{"compound": "Ag2 Al1 Ga1 O4", "space_group": "P-3m1", "system": "Si_Al defect", "method": "DFT-HSE06", "E(0/+1) - E_VBM [eV]": 2.37, "E_CBM - E(0/+1) [eV]": 0.06}
{"compound": "GaSe2", "space_group": "P1", "system": "Br on Se's site, site 1a at 0.5 0.89 0.24", "method": "DFT-HSE06", "E(-1/+1) - E_VBM [eV]": 1.01, "E_CBM - E(-1/+1) [eV]": 0.59}
{"compound": "zinc-blende SiGe", "space_group": "F-43m", "system": "interstitial F, an ordered alloy", "method": "DFT-HSE06", "remark": "F_i(+1) can rearrange into a lower defect; F_i can rearrange into a lower defect", "E(-1/+1) - E_VBM [eV]": 0.37, "E_CBM - E(-1/+1) [eV]": 0.72}
{"compound": "S2 Se1 Zn3", "space_group": "Cc", "system": "F_Se defect", "method": "r2SCAN with HSE06 band edges", "E(-1/+1) - E_VBM [eV]": 2.24, "E_CBM - E(-1/+1) [eV]": 0.74}
{"compound": "α-aluminium oxide", "space_group": "R-3c", "system": "(N_O + Zr_Al) complex", "method": "DFT-r2SCAN", "E(+1/+2) - E_VBM [eV]": 0.11, "E(0/+1) - E_VBM [eV]": 1.40, "E(-1/0) - E_VBM [eV]": 6.21, "E(-2/-1) - E_VBM [eV]": 7.30}
{"compound": "trigonal tellurium", "space_group": "P3₁21", "system": "Sb_Te defect", "method": "r2SCAN+rVV10 with HSE06 band edges", "E(-1/0) - E_VBM [eV]": 0.00, "E_CBM - E(-1/0) [eV]": 0.60}
{"compound": "Cu2 O14 Sr9 Zn4", "space_group": "C2/m", "system": "V_O defect, Wyckoff 4i, at 0.08 0 0.59 in direct coordinates", "method": "DD-RSH-CAM", "E(-2/-1) - E_VBM [eV]": 4.74, "E_CBM - E(-2/-1) [eV]": 0.05}
{"compound": "Cd1 S2 Zn1", "space_group": "Pmc2₁", "system": "vanadium substitutional on zinc", "method": "r2SCAN with HSE06 band edges", "E(+1/+2) - E_VBM [eV]": 0.21, "E_CBM - E(+1/+2) [eV]": 2.41, "E(0/+1) - E_VBM [eV]": 1.91, "E_CBM - E(0/+1) [eV]": 0.71}